Calculated properties

(011̄5)-oriented ScCuSb surface (space group R3m, #160) | r2SCAN | surface energy 1.03 J/m2
(112̄1)-oriented Sr₃Ga₃Ge₂TaO₁₄ surface (space group P321, #150) | r2SCAN | surface energy 1.08 J/m2
(001)-oriented Ta₃AlSi₅ surface (space group C2, #5) | PBEsol | surface energy 2.51 J/m2
(110)-oriented ZnVO₃ surface (space group P1̄, #2) | r2SCAN | surface energy 0.79 J/m2
(101̄4)-oriented Ag₂Ta₄O₁₁ surface (space group R3̄c, #167), terminated at a different atomic plane | r2SCAN+rVV10 | surface energy 1.43 J/m2
(100)-oriented Mg₂GeTe₄ surface (space group Fd3̄m, #227) | r2SCAN+rVV10 | surface energy 0.29 J/m2
(101̄1)-oriented LuReC₂ surface (space group P6₃/mmc, #194) | r2SCAN | surface energy 2.35 J/m2
(223̄)-oriented PdHf₇O₁₆ surface (space group C2/c, #15) | r2SCAN (remark: perhaps lowered by a distortion) | surface energy 1.47 J/m2